Calculated properties

CsLiTeO4(100) slab (I-4), d_slab = 15.1 Å by PET-MAD-S 1.6+D3(BJ) (machine-learned potential) -> surface energy 0.38 J/m2
Mg3VN3 (Cmcm) by DFT-PBEsol -> computed widest gap near the Fermi level 0.493 eV, computed gap between filled and empty levels 0.493 eV